trigonal CsBiMnCl₆ [P312] / r²SCAN+U+rVV10 / m_e* in the ab plane: 1.4 m₀ / electron effective mass along the c axis: 4.0 m₀
trigonal NiMnSe₂ [P-3m1] / r²SCAN / m_e* in the ab plane: 0.49 m₀ / electron effective mass along the c axis: 0.79 m₀
RbNaMnCl4 [P21/m] / r²SCAN+U+rVV10 / electron mass in a direction 6° away from the perpendicular to the b–c plane: 0.52 m₀ / effective mass of electrons along the crystallographic b axis: 0.54 m₀ / electron effective mass in a direction tilted 6 degrees from the c axis: 0.60 m₀
V2OF5 [P1] / r²SCAN+U / electron effective mass along a direction 2° from [110]: 17 m₀ / electron effective mass along a direction 2° from [1−10]: 25 m₀
Ag2MgSnS4 [P-42m] / r²SCAN / m_e* in the ab plane: 0.21 m₀ / electron effective mass along the c axis: 0.28 m₀
tetragonal MgZrMoO₆ [P4₂nm] / r²SCAN / m_e* in the ab plane: 4.1 m₀ / electron effective mass along the c axis: 1.5 m₀
C8H12Cl2CuN6 [P21/c] / r²SCAN+rVV10 / conduction-band effective mass at 4° from the a axis: 12 m₀ / effective mass of electrons along the crystallographic b axis: 32 m₀
orthorhombic BaPb₃Ti₄O₁₂ [Pmm2] / r²SCAN / conduction-band effective mass along a: 0.61 m₀ / effective mass of electrons along the crystallographic b axis: 0.64 m₀
RbHSO4 [P21/c] / r²SCAN / electron mass 4° off the ab-plane normal: 0.51 m₀ / electron effective mass perpendicular to that direction: 0.53 m₀
rhombohedral RbK₂Au₃P₂ [R-3m] / r²SCAN+rVV10 / m_e* in the ab plane: 0.23 m₀ / electron effective mass along the c axis: 0.82 m₀
monoclinic Li₄MnOF₅ [C2/m] / r²SCAN+U / effective mass of electrons along the crystallographic b axis: 0.41 m₀ / conduction-band effective mass at 6° from the a axis: 27 m₀
RbLaSiSe4 [P21/m] / r²SCAN+rVV10 / effective mass of electrons along the crystallographic b axis: 0.63 m₀ / conduction-band effective mass at 4° from the a axis: 1.1 m₀ / electron mass 4° off the ab-plane normal: 7.5 m₀
rhombohedral GaPBr [R-3m] / r²SCAN+rVV10 / m_e* in the ab plane: 0.16 m₀
AmVO4 [Fddd] / r²SCAN / conduction-band effective mass along a: 22 m₀ / effective mass of electrons along the crystallographic b axis: 22 m₀ / electron effective mass along the c axis: 45 m₀
orthorhombic BaS₆ [Pbca] / r²SCAN+rVV10 / effective mass of electrons along the crystallographic b axis: 0.75 m₀ / conduction-band effective mass along a: 1.3 m₀ / electron effective mass along the c axis: 1.9 m₀
C8H10CdCl2N4 [Pc] / r²SCAN+rVV10 / electron mass in a direction 15° away from the perpendicular to the b–c plane: 3.0 m₀ / electron effective mass in a direction tilted 15 degrees from the c axis: 3.2 m₀ / effective mass of electrons along the crystallographic b axis: 14 m₀
trigonal KRhTe₂ [P-3m1] / r²SCAN+rVV10 / m_e* in the ab plane: 0.27 m₀ / electron effective mass along the c axis: 0.48 m₀
anti-Ruddlesden-Popper Ba₄Bi₂O / r²SCAN+rVV10 / m_e* in the ab plane: 0.17 m₀ / electron effective mass along the c axis: 0.85 m₀
monoclinic nickel(II) tungstate [C2/m] / r²SCAN+U / electron effective mass along the c axis: 0.98 m₀ / electron effective mass perpendicular to the bc plane: 20 m₀ / effective mass of electrons along the crystallographic b axis: 22 m₀
La3Ga5NbO14 [C2] / r²SCAN / electron effective mass in a direction tilted 2 degrees from the c axis: 0.55 m₀ / effective mass of electrons along the crystallographic b axis: 1.1 m₀ / electron mass in a direction 2° away from the perpendicular to the b–c plane: 1.2 m₀
orthorhombic TiBrCl₂ [Amm2] / r²SCAN+U+rVV10 / conduction-band effective mass along a: 4.0 m₀ / effective mass of electrons along the crystallographic b axis: 14 m₀ / electron effective mass along the c axis: 19 m₀
orthorhombic CsBaVS₄ [Pnma] / r²SCAN+rVV10 / effective mass of electrons along the crystallographic b axis: 2.1 m₀ / conduction-band effective mass along a: 5.7 m₀ / electron effective mass along the c axis: 6.0 m₀
monoclinic MnGe₅Cl₁₂ [C2/m] / r²SCAN+U+rVV10 / effective mass of electrons along the crystallographic b axis: 0.40 m₀ / conduction-band effective mass along a: 0.40 m₀
rhombohedral RbGaAl₂Cl₈ [R-3] / r²SCAN+rVV10 / m_e* in the ab plane: 0.66 m₀ / electron effective mass along the c axis: 1.1 m₀